Simulation summary

## Hf(NH2)Cl3(a) → Hf(NH)Cl3(a) + H(a) on HfN(100)-Hf/N
rev-vdW-DF2 results
N-H bond length in the transition state (breaking bond): 1.48 Å
ν‡ (magnitude of the imaginary frequency, fixed slab): 1368 cm⁻¹
Bader charge on the adsorbate in the transition state (net): -1.22 e
zero-point energy contribution to the forward activation barrier: -0.19 eV

## CHNH2(a) → CHNH(a) + H(a) on Al3Sc(111)-Al/Sc
rev-vdW-DF2 results
N-H bond length in the transition state (breaking bond): 1.45 Å
ν‡ (magnitude of the imaginary frequency, fixed slab): 1312 cm⁻¹
Bader charge on the adsorbate in the transition state (net): -1.69 e
zero-point energy contribution to the forward activation barrier: -0.22 eV

## formation of Ta(HF)NF2* from Ta(NH)F3* on the N-terminated (10-11) facet of ε-phase TaN
rev-vdW-DF2 results
remark: a lower path, on which other bonds change too, may exist; the barrier may be too low, as DFT didn't follow the whole path; a much lower path may exist
N-H bond length in the transition state (breaking bond): 1.45 Å
forming F-H bond distance at the TS: 1.11 Å
ν‡ (magnitude of the imaginary frequency, fixed slab): 590 cm⁻¹
Bader charge on the adsorbate in the transition state (net): -0.62 e
zero-point energy contribution to the forward activation barrier: -0.16 eV

## the reaction Ti(NH2)Br4* → Ti(NH)Br4* + H* on N/Ti-terminated TiN(100)
rev-vdW-DF2 results
N-H bond length in the transition state (breaking bond): 1.41 Å
ν‡ (magnitude of the imaginary frequency, fixed slab): 1380 cm⁻¹
Bader charge on the adsorbate in the transition state (net): -0.98 e
zero-point energy contribution to the forward activation barrier: -0.16 eV

## the reaction NH3* → NH2* + H* on Ru(0001) precovered with 2.5 acac per nm², 1.59 nm² cell, acac: acetylacetonate
rev-vdW-DF2 results
remark: the barrier may be too high, as the path starts above the reactants' lowest state
N-H bond length in the transition state (breaking bond): 1.42 Å
ν‡ (magnitude of the imaginary frequency, fixed slab): 1263 cm⁻¹
Bader charge on the adsorbate in the transition state (net): -0.17 e
zero-point energy contribution to the forward activation barrier: -0.25 eV

## CH2NH2* → CH2NH* + H* on the Si-terminated TaSi2(10-12) surface
rev-vdW-DF2 results
N-H bond length in the transition state (breaking bond): 1.60 Å
ν‡ (magnitude of the imaginary frequency, fixed slab): 1159 cm⁻¹
Bader charge on the adsorbate in the transition state (net): -1.14 e
zero-point energy contribution to the forward activation barrier: -0.24 eV

## reaction Mo(N(CH3)2)3(NH)* → Mo(N(CH3)2)3N* + H* on Mo/N-terminated β-Mo2N(001)
rev-vdW-DF2 results
N-H bond length in the transition state (breaking bond): 1.40 Å
ν‡ (magnitude of the imaginary frequency, fixed slab): 1243 cm⁻¹
Bader charge on the adsorbate in the transition state (net): -0.94 e
zero-point energy contribution to the forward activation barrier: -0.16 eV

## NH3* dissociation to NH2* + H* on Si-terminated IrSi(011) (cell axes ordered b < a < c)
rev-vdW-DF2 results
N-H bond length in the transition state (breaking bond): 1.42 Å
ν‡ (magnitude of the imaginary frequency, fixed slab): 1241 cm⁻¹
Bader charge on the adsorbate in the transition state (net): -0.33 e
zero-point energy contribution to the forward activation barrier: -0.21 eV

## NH2CH2CH2N(a) → NHCH2CH2N(a) + H(a) on NiAl(110)-Al/Ni
rev-vdW-DF2 results
N-H bond length in the transition state (breaking bond): 1.70 Å
ν‡ (magnitude of the imaginary frequency, fixed slab): 512 cm⁻¹
Bader charge on the adsorbate in the transition state (net): -1.88 e
zero-point energy contribution to the forward activation barrier: -0.25 eV

## surface reaction NH3_ads → NH2_ads + H_ads on Ir(111) with 5.8 × 10¹⁴ cm⁻² of preadsorbed NH, in-plane cell area 1.03 nm²
rev-vdW-DF2 results
N-H bond length in the transition state (breaking bond): 1.64 Å
ν‡ (magnitude of the imaginary frequency, fixed slab): 527 cm⁻¹
Bader charge on the adsorbate in the transition state (net): -0.17 e
zero-point energy contribution to the forward activation barrier: -0.21 eV

## NH2 + O → NH + OH reaction with all species adsorbed on Pt(111)
rev-vdW-DF2 results
N-H bond length in the transition state (breaking bond): 1.31 Å
forming H-O bond distance at the TS: 1.21 Å
ν‡ (magnitude of the imaginary frequency, fixed slab): 1208 cm⁻¹
Bader charge on the adsorbate in the transition state (net): -0.78 e
zero-point energy contribution to the forward activation barrier: -0.15 eV

## CH3NH(a) → CH3N(a) + H(a) on CoSi2(110)-Co/Si
rev-vdW-DF2 results
N-H bond length in the transition state (breaking bond): 1.45 Å
ν‡ (magnitude of the imaginary frequency, fixed slab): 1410 cm⁻¹
Bader charge on the adsorbate in the transition state (net): -1.16 e
zero-point energy contribution to the forward activation barrier: -0.21 eV

## CH2NH2* → CH2NH* + H* on the Si-terminated NbSi2(10-12) surface
rev-vdW-DF2 results
N-H bond length in the transition state (breaking bond): 1.60 Å
ν‡ (magnitude of the imaginary frequency, fixed slab): 1112 cm⁻¹
Bader charge on the adsorbate in the transition state (net): -1.15 e
zero-point energy contribution to the forward activation barrier: -0.23 eV

## H-transfer step from adsorbed NH2N to the Mo(111) surface, NH2N* → NHN* + H*
rev-vdW-DF2 results
N-H bond length in the transition state (breaking bond): 1.35 Å
ν‡ (magnitude of the imaginary frequency, fixed slab): 1248 cm⁻¹
Bader charge on the adsorbate in the transition state (net): -1.06 e
zero-point energy contribution to the forward activation barrier: -0.21 eV

## dissociation of adsorbed CNH2 into adsorbed CNH and an adsorbed H atom on Ni-terminated δ-Ni2Si(100) (axes b < a < c)
rev-vdW-DF2 results
N-H bond length in the transition state (breaking bond): 1.34 Å
ν‡ (magnitude of the imaginary frequency, fixed slab): 1062 cm⁻¹
Bader charge on the adsorbate in the transition state (net): -0.11 e
zero-point energy contribution to the forward activation barrier: -0.25 eV

## CHNH2* → CHNH* + H* on the Al-terminated RuAl(100) surface
rev-vdW-DF2 results
N-H bond length in the transition state (breaking bond): 1.30 Å
ν‡ (magnitude of the imaginary frequency, fixed slab): 1304 cm⁻¹
Bader charge on the adsorbate in the transition state (net): -1.41 e
zero-point energy contribution to the forward activation barrier: -0.18 eV

## CCNH(a) → CCN(a) + H(a) on NiSi(111)-Ni/Si
rev-vdW-DF2 results
N-H bond length in the transition state (breaking bond): 1.66 Å
ν‡ (magnitude of the imaginary frequency, fixed slab): 1011 cm⁻¹
Bader charge on the adsorbate in the transition state (net): -2.94 e
zero-point energy contribution to the forward activation barrier: -0.19 eV

## CH3NH(a) → CH3N(a) + H(a) on CoAl(110)-Al/Co
rev-vdW-DF2 results
N-H bond length in the transition state (breaking bond): 1.39 Å
ν‡ (magnitude of the imaginary frequency, fixed slab): 950 cm⁻¹
Bader charge on the adsorbate in the transition state (net): -0.85 e
zero-point energy contribution to the forward activation barrier: -0.16 eV

## elementary step NH3* + I* → NH2* + HI* on hexagonal MoSi2(10-11) with Si termination
rev-vdW-DF2 results
N-H bond length in the transition state (breaking bond): 1.57 Å
forming H-I bond distance at the TS: 1.77 Å
ν‡ (magnitude of the imaginary frequency, fixed slab): 514 cm⁻¹
Bader charge on the adsorbate in the transition state (net): -0.67 e
zero-point energy contribution to the forward activation barrier: -0.21 eV

## the reaction CH2NH2* → CH2NH* + H* on Si-terminated C49-TiSi2(021) (axes a < c < b)
rev-vdW-DF2 results
remark: the surface itself rearranges
N-H bond length in the transition state (breaking bond): 1.41 Å
ν‡ (magnitude of the imaginary frequency, fixed slab): 1282 cm⁻¹
Bader charge on the adsorbate in the transition state (net): -1.02 e
zero-point energy contribution to the forward activation barrier: -0.20 eV

## the reaction CH3C(CH3)NH* → CH3C(CH3)N* + H* on Si-terminated Mo3Si(110)
rev-vdW-DF2 results
N-H bond length in the transition state (breaking bond): 1.29 Å
ν‡ (magnitude of the imaginary frequency, fixed slab): 1076 cm⁻¹
Bader charge on the adsorbate in the transition state (net): -0.55 e
zero-point energy contribution to the forward activation barrier: -0.21 eV

## H-transfer step from adsorbed NH2NH to the Rh(211) surface, NH2NH* → NH2N* + H*
rev-vdW-DF2 results
N-H bond length in the transition state (breaking bond): 1.42 Å
ν‡ (magnitude of the imaginary frequency, fixed slab): 1277 cm⁻¹
Bader charge on the adsorbate in the transition state (net): -0.24 e
zero-point energy contribution to the forward activation barrier: -0.28 eV

## CH3NH2_ad → CH3NH_ad + H_ad on RhSi(011) (MnP-type, Si-terminated, axes b < a < c)
rev-vdW-DF2 results
N-H bond length in the transition state (breaking bond): 1.50 Å
ν‡ (magnitude of the imaginary frequency, fixed slab): 1020 cm⁻¹
Bader charge on the adsorbate in the transition state (net): -0.39 e
zero-point energy contribution to the forward activation barrier: -0.23 eV

## H-transfer step from adsorbed CHNH to the Ni(111) surface, CHNH* → HCN* + H*
rev-vdW-DF2 results
N-H bond length in the transition state (breaking bond): 1.27 Å
ν‡ (magnitude of the imaginary frequency, fixed slab): 1138 cm⁻¹
Bader charge on the adsorbate in the transition state (net): -0.63 e
zero-point energy contribution to the forward activation barrier: -0.23 eV